formula & symmetry & theory & result \\
\hline
HfTi2NbO8 & Cmmm & CHGNet 0.3.0 (machine-learned potential) & Hill-averaged shear modulus G$_H$ 64.77 GPa; aggregate Young's modulus Y (VRH) 173.6 GPa; ν$_H$ 0.340; longitudinal acoustic velocity (polycrystalline average) 6.733 km/s; polycrystalline shear wave velocity 3.315 km/s; Θ$_D$ (elastic) 489.2 K \\
Au$_5$Li$_3$ & P3m1 & PET-OMat-S (machine-learned potential) & Hill-averaged shear modulus G$_H$ 11.10 GPa; aggregate Young's modulus Y (VRH) 31.50 GPa; single-crystal elastic constant C11 82.99 GPa; single-crystal elastic constant C12 70.71 GPa; single-crystal elastic constant C13 46.63 GPa; single-crystal elastic constant C33 93.27 GPa \\
Al$_6$CuRu$_2$ & C2/m & PET-OMAD-S (machine-learned potential) & Hill-averaged shear modulus G$_H$ 54.93 GPa; aggregate Young's modulus Y (VRH) 145.1 GPa; ν$_H$ 0.320; longitudinal acoustic velocity (polycrystalline average) 6.031 km/s; polycrystalline shear wave velocity 3.101 km/s; Θ$_D$ (elastic) 430.9 K \\
ZnAu$_6$Mg & P4/mmm & PET-OMAD-S (machine-learned potential) & Hill-averaged shear modulus G$_H$ 26.25 GPa; aggregate Young's modulus Y (VRH) 74.07 GPa; single-crystal elastic constant C11 165.6 GPa; single-crystal elastic constant C12 125.4 GPa; single-crystal elastic constant C13 124.5 GPa; single-crystal elastic constant C33 168.3 GPa \\
NbWSi$_2$ & Immm & PET-OMat-S (machine-learned potential) & Hill-averaged shear modulus G$_H$ 67.61 GPa; aggregate Young's modulus Y (VRH) 180.7 GPa; ν$_H$ 0.336; longitudinal acoustic velocity (polycrystalline average) 5.504 km/s; polycrystalline shear wave velocity 2.735 km/s; Θ$_D$ (elastic) 368.2 K \\
Zr$_3$WSi$_4$ & Pm & PET-MAD-S 1.6 (machine-learned potential) & Hill-averaged shear modulus G$_H$ 89.42 GPa; aggregate Young's modulus Y (VRH) 225.7 GPa \\
Cr$_5$W$_2$N$_7$ & P$\bar{6}$m2 & PET-OMat-S (machine-learned potential) & Hill-averaged shear modulus G$_H$ 160.6 GPa; aggregate Young's modulus Y (VRH) 401.8 GPa; single-crystal elastic constant C11 511.0 GPa; single-crystal elastic constant C12 133.8 GPa; single-crystal elastic constant C13 108.2 GPa; single-crystal elastic constant C33 718.6 GPa \\
ZnPb$_2$S$_2$Se & P3m1 & PET-OMAD-S (machine-learned potential) & Hill-averaged shear modulus G$_H$ 16.73 GPa; aggregate Young's modulus Y (VRH) 46.04 GPa; single-crystal elastic constant C11 73.79 GPa; single-crystal elastic constant C12 56.89 GPa; single-crystal elastic constant C13 47.53 GPa; single-crystal elastic constant C33 109.5 GPa \\